Computed values

crystal; case; theory; remark; result
clean CoSi2(111) terminated by a Si-Co-Si trilayer; MoCl5 adsorbed, 1.10 nm² surface unit cell; r2SCAN+rVV10; a lower, reacted state exists; "change in the cell's dipole moment on adsorption (positive if its positive end points outward) -0.24 e Å; change in work function on adsorption 0.35 eV; zero-point correction to the adsorption energy 0.04 eV; harmonic entropy of adsorption (250 °C, 1 bar) -200 J/(mol K)"
hydroxylated m-ZrO2(-111) with 4.5 × 10¹⁴ bridging OH/cm²; "reaction [C2H3O2]* + HfCl4 → Cl* + [C2H3O2]HfCl3* at a full inhibitor layer of acetic acid (bound by AcOH + OH* → C2H3O2* + H2O; 4.5 per nm²), less one molecule per cell,, A = 1.33 nm², P = 10 Pa"; transition-state theory on optB88-vdW//r2SCAN+rVV10; "not checked against measurements; a higher saddle may lie on the way; an unconfirmed saddle; in the adsorbed product the ligand only bridges to the surface; with estimated vibrations"; log10 of the reverse rate constant in s⁻¹ (250 °C) 7.8
amorphous TiO2 with 4.1 OH per nm², carrying the product of O-H* + Ru(acac)3 → O-Ru(acac)2* + Hacac; reaction Ru(acac)2* + H2 → RuH(acac)* + Hacac, 1.46 nm² cell, gas at 10 Pa; transition-state theory on HSE06-D3(BJ)//r2SCAN+rVV10; "not checked against measurements; one patch of a glass that a learned potential made; the precursor's own reaction is doubtful; the saddle covers only part of the step"; "Arrhenius activation energy of the reaction from the adsorbed state (250 °C) 1.45 eV; log10 of the rate constant of the reaction from the adsorbed state in s⁻¹ (250 °C) -1.6; log10 of the reverse rate constant in s⁻¹ (250 °C) 7.8; log10 of the reaction probability per collision (250 °C) -15.1"
bare (100) face of TiN; "reaction Mo(CO)6 → Mo(CO)5* + CO* at a full inhibitor layer of 1-hexyne (bound by BuCCH → C6H9* + ½ H2; 5.6 per nm²), less one molecule per cell,, A = 1.78 nm², P = 10 Pa"; transition-state theory on rev-vdW-DF2//r2SCAN+rVV10; "not checked against measurements; from a constrained structure, not a true saddle; the product can fall back, so it assumes a further step that takes 1 s; with estimated vibrations"; "log10 of the net rate per site in s⁻¹, ignoring competing reactions (150 °C) -19.8; log10 of the net rate per site in s⁻¹, ignoring competing reactions (250 °C) -19.1; log10 of the net rate per site in s⁻¹, ignoring competing reactions (350 °C) -18.5"
Mo native oxide, modeled as a-MoO3 with 4.1 OH/nm²; "bis(ethylcyclopentadienyl)ruthenium adsorbed on a full inhibitor layer of acetic acid (bound by AcOH + OH* → C2H3O2* + H2O; 4.1 per nm²), A = 1.46 nm², P = 10 Pa"; transition-state theory on optB88-vdW//r2SCAN+rVV10; "not checked against measurements; a structure isn't fully relaxed; its electronic state is in doubt; one patch of a glass that a learned potential made; the reference layer relaxed to a lower form; with estimated vibrations"; log10 of the equilibrium fractional coverage by the intact molecule, ignoring reactions (250 °C) -6.0
amorphous HfO2 with a surface F density of 6.7 nm⁻²; reaction F* + Hf(NMe2)4 → NMe2* + HfF(NMe2)3 (Hf(NMe2)4 = tetrakis(dimethylamido)hafnium), 1.19 nm² surface unit cell; ωB97M-V//r2SCAN+rVV10; "r2SCAN+rVV10 missed its lab check on barriers; crowded by its periodic images; one patch of a glass that a learned potential made; the slab has a lower form"; "activation barrier (from the adsorbed state) 0.53 eV; transition-state energy (relative to the separated reactants) -2.51 eV"
amorphous SiO2 with 4.1 OH per nm²; bis(1-dimethylamino-2-propoxo)copper adsorbed, 1.45 nm² cell; transition-state theory on r2SCAN+rVV10; "not checked against measurements; one patch of a glass that a learned potential made; the slab has a lower form"; "Arrhenius activation energy of molecular desorption (250 °C) 2.01 eV; log10 of the prefactor of molecular desorption in s⁻¹ (250 °C) 20.0; log10 of the rate constant of molecular desorption in s⁻¹ (150 °C) -3.9; log10 of the rate constant of molecular desorption in s⁻¹ (250 °C) 0.7; log10 of the rate constant of molecular desorption in s⁻¹ (350 °C) 3.8; log10 of the rate constant of molecular desorption in s⁻¹ (450 °C) 6.0"
amorphous InGaZnO4 with 6.9 OH/nm²; reaction O-H* + RuO4 → O-RuO3(OH)*, A = 1.16 nm², P = 10 Pa; transition-state theory on HSE06-D3(BJ)//r2SCAN+rVV10; "r2SCAN+rVV10 missed its lab check on sticking probabilities; its electronic state is in doubt; one patch of a glass that a learned potential made; the slab has a lower form; with estimated vibrations"; log10 of the rate constant of the reaction from the adsorbed state in s⁻¹ (250 °C) -1.7
model Ru native oxide: disordered RuO2 overlayer on Ru(0001), 3.8 OH per nm²; reaction RuCpEt(CO)2 → Ru(C5H5)(CO)2* + Et* (RuCpEt(CO)2 = dicarbonyl(cyclopentadienyl)(ethyl)ruthenium), 1.57 nm² surface unit cell; RPBE//r2SCAN+rVV10; "not checked against measurements; its electronic state is in doubt; one patch of a glass that a learned potential made"; reaction energy (from the separated reactants to the adsorbed products, with the surface annealed) 1.94 eV
amorphous WO3 with 4.1 OH per nm² (a model of tungsten's native oxide), carrying the product of O-H* + RuCpEt(CO)2 → O-Ru(C5H5)(CO)2* + C2H6; H2 adsorbed, A = 1.46 nm², P = 10 Pa; transition-state theory on rev-vdW-DF2//r2SCAN+rVV10; "not checked against measurements; one patch of a glass that a learned potential made; the precursor's own reaction is doubtful"; log10 of the equilibrium fractional coverage by the intact molecule, ignoring reactions (250 °C) -8.2
Si0.5Ge0.5(100) with Si–Ge dimers each carrying OH on the Si and H on the Ge, the OH alternating sides along the row; "reaction O-[C3H9Si]* + MoCl5 → O-MoCl4* + [C3H9Si]Cl at a full inhibitor layer of (dimethylamino)trimethylsilane (bound by SiMe3(NMe2) + H* → SiC3H9* + C2H7N; 3.3 per nm²), less one molecule per cell,, 1.22 nm² surface unit cell"; HSE06-D3(BJ)//r2SCAN+rVV10; "not checked against measurements; one random arrangement of the alloy"; "reaction energy (from the separated reactants to the adsorbed products) 0.22 eV; reaction energy (from the separated reactants to the separated products) -0.56 eV"
Mo (110), bare; "reaction MoF6 → MoF5* + F* at a full inhibitor layer of butanethiol (bound by BuSH → C4H9S* + ½ H2; 5.9 per nm²), A = 1.54 nm², P = 10 Pa"; transition-state theory on rev-vdW-DF2//r2SCAN+rVV10; "not checked against measurements; each molecule is taken to wait as the bound ion; from a constrained structure, not a true saddle; the adsorbed precursor is ionized, so this holds only at about one per cell; the inhibitors move aside, over an unknown barrier; the top may be a constrained point on the way into the layer; with estimated vibrations"; log10 of the rate constant of the reaction from the adsorbed state in s⁻¹ (400 °C) -1.2
W (110), bare; "reaction MoCl5 → MoCl4* + Cl* at a full inhibitor layer of octylphosphonic acid (bound by OctPO3H2 → PC8H18O3* + ½ H2; 5.4 per nm²), less one molecule per cell,, A = 1.48 nm², P = 10 Pa"; transition-state theory on optB88-vdW//r2SCAN+rVV10; "not checked against measurements; an inhibitor lifts off the surface, over an unknown barrier; from a constrained structure, not a true saddle; includes a rearrangement of the surface; other bonds change too; the adsorbed precursor is ionized, so this holds only at about one per cell; the inhibitors move aside, over an unknown barrier; the reference layer relaxed to a lower form; the top may be a constrained point on the way into the layer; the top may be too high; with estimated vibrations"; "log10 of the net rate per site in s⁻¹, ignoring competing reactions (250 °C) -2.6; log10 of the net rate per site in s⁻¹, ignoring competing reactions (400 °C) -1.1; log10 of the net rate per site in s⁻¹, ignoring competing reactions (550 °C) -1.1"
Co (0001), bare; reaction Co(CO)3(NO) → Co(CO)2(NO)* + CO*, 0.84 nm² surface unit cell; RPBE//r2SCAN+rVV10; not checked against measurements; reaction energy (from the separated reactants to the adsorbed products) -0.64 eV
H-capped germanium (100)-(2×1) surface, one H on each atom of the dimers; reaction Ge-H* + MoF6 → Ge-F* + MoHF5, A = 1.28 nm², P = 10 Pa; transition-state theory on r2SCAN+rVV10; "this method missed its lab check on sticking probabilities; a higher saddle may lie on the way; the path was followed in a higher electronic state"; "log10 of the reverse rate constant in s⁻¹ (250 °C) 10.6; log10 of the reaction probability per collision (250 °C) -8.1"
hydroxylated rutile SnO2(110), with 4.7 terminal OH and 4.7 bridging OH per nm²; "HfCl4 adsorbed on a full inhibitor layer of (dimethylamino)trimethylsilane (bound by SiMe3(NMe2) + H* → SiC3H9* + C2H7N; 2.3 per nm²), less one molecule per cell,, 1.29 nm² cell"; transition-state theory on r2SCAN+rVV10; "not checked against measurements; sensitive to the slab's thickness; with estimated vibrations"; "Arrhenius activation energy of molecular desorption (250 °C) 1.89 eV; log10 of the prefactor of molecular desorption in s⁻¹ (250 °C) 18.0; log10 of the rate constant of molecular desorption in s⁻¹ (150 °C) -4.6; log10 of the rate constant of molecular desorption in s⁻¹ (250 °C) -0.3; log10 of the rate constant of molecular desorption in s⁻¹ (350 °C) 2.7"
bare (100) face of TiC; reaction Ru(tmm)(CO)3 → Ru(tmm)(CO)2* + CO* (Ru(tmm)(CO)3 = tricarbonyl(trimethylenemethane)ruthenium), A = 1.21 nm², P = 10 Pa; transition-state theory on r2SCAN+rVV10; "this method missed its lab check on sticking probabilities; a lower, reacted state exists"; "log10 of the prefactor of the reaction from the adsorbed state in s⁻¹ (250 °C) 12.6; log10 of the rate constant of the reaction from the adsorbed state in s⁻¹ (250 °C) 5.4"
hydroxylated wurtzite ZnO(0001), with 5.6 bridging OH per nm²; reaction O-H* + Ru(dmbd)(CO)3 → O-Ru(CO)3(dmbd·H)* (Ru(dmbd)(CO)3 = tricarbonyl(2,3-dimethylbutadiene)ruthenium), 1.08 nm² cell; r2SCAN+rVV10; "this method missed its lab check on barriers; a lower path may exist; a lower, reacted state exists; the polar slab has an unscreened field"; activation barrier (from the adsorbed state) 1.68 eV
bare TaN(100), cubic phase, distorted; reaction Mo(C6H6)2 → Mo(C6H6)* + C6H6*, 1.54 nm² surface unit cell; RPBE//r2SCAN+rVV10; "r2SCAN+rVV10 missed its lab check on barriers; a lower, reacted state exists; a structure isn't fully relaxed; from a constrained structure, not a true saddle; its electronic state is in doubt; the ideal slab's distortion is peculiar to this cell"; activation barrier (from the adsorbed state) -0.02 eV
bare amorphous Al2O3; "HfCl4 adsorbed on a full inhibitor layer of aniline (bound by aniline → C6H6N* + H*; 2.7 per nm²), 1.11 nm² cell, gas at 10 Pa"; transition-state theory on rev-vdW-DF2//r2SCAN+rVV10; "not checked against measurements; one patch of a glass that a learned potential made; with estimated vibrations"; log10 of the equilibrium fractional coverage by the intact molecule, ignoring reactions (250 °C) -5.1
bare Cu(111); "reaction Ru(EtCp)2 → C14H17Ru* + H* (by C-H scission; Ru(EtCp)2 = bis(ethylcyclopentadienyl)ruthenium) at a full inhibitor layer of 1,2,4-triazole (bound by triazole → C2H2N3* + ½ H2; 5.4 per nm²), 1.48 nm² cell, gas at 10 Pa"; transition-state theory on r2SCAN+rVV10; "not checked against measurements; a lower path may exist; assumes that the H is carried off; the inhibitors move aside, over an unknown barrier; with estimated vibrations"; "log10 of the net rate per site in s⁻¹, ignoring competing reactions (150 °C) -13.0; log10 of the net rate per site in s⁻¹, ignoring competing reactions (250 °C) -10.7; log10 of the net rate per site in s⁻¹, ignoring competing reactions (350 °C) -9.0"
amorphous Si3N4 with 4.3 NH2 and 4.3 NH per nm², carrying the product of N-H* + CoCp2 → N-Co(C5H5)* + CpH; reaction Co(C5H5)* + H2 → CoH* + CpH, 1.16 nm² surface unit cell; rev-vdW-DF2//r2SCAN+rVV10; "not checked against measurements; a bond of the adsorbed molecule is much longer than in the gas; includes a rearrangement of the surface; its edge-sharing tetrahedra may be unusually reactive; one patch of a glass that a learned potential made; the precursor's own reaction is doubtful; the reference surface relaxed to a lower form; the slab has a lower form"; activation barrier (from the adsorbed state) 0.65 eV
model Mo native-oxide surface (amorphous MoO3, 4.1 OH sites/nm²) with respect to amorphous SiO2 (4.1 OH sites/nm²); initial uptake of (1,3-cyclohexadiene)(p-cymene)ruthenium with no inhibitor, at 10 Pa precursor; transition-state theory on rev-vdW-DF2//r2SCAN+rVV10 (no better than guessing on published processes); "this method missed its lab check on sticking probabilities; first steps on ideal surfaces, not a film's selectivity; one patch of a glass that a learned potential made; the limits are for a further step that takes 1 s or no time; the slab has a lower form; this approach missed its lab check on selectivity; uptake on SiO2 may be too low; uptake on oxidised Mo is rough"; "lower limit of log10 of the uptake rate on oxidised Mo over that on SiO2 (150 °C) -5.8; lower limit of log10 of the uptake rate on oxidised Mo over that on SiO2 (250 °C) -5.0; lower limit of log10 of the uptake rate on oxidised Mo over that on SiO2 (350 °C) -4.0; upper limit of log10 of the uptake rate on oxidised Mo over that on SiO2 (150 °C) 9.8; upper limit of log10 of the uptake rate on oxidised Mo over that on SiO2 (250 °C) 8.2; upper limit of log10 of the uptake rate on oxidised Mo over that on SiO2 (350 °C) 8.4"
Si(100)(2×1) saturated with one OH/H pair per dimer (all OH on one side of the row); reaction O-H* + Hf(MeCp)2Me(OMe) → O-Hf(MeCp)2Me* + MeOH (Hf(MeCp)2Me(OMe) = methoxo(methyl)bis(methylcyclopentadienyl)hafnium), A = 1.18 nm², P = 10 Pa; transition-state theory on HSE06-D3(BJ)//r2SCAN+rVV10; not checked against measurements; "Arrhenius activation energy of desorption of the gaseous product (250 °C) 0.57 eV; log10 of the rate constant of desorption of the gaseous product in s⁻¹ (250 °C) 11.6"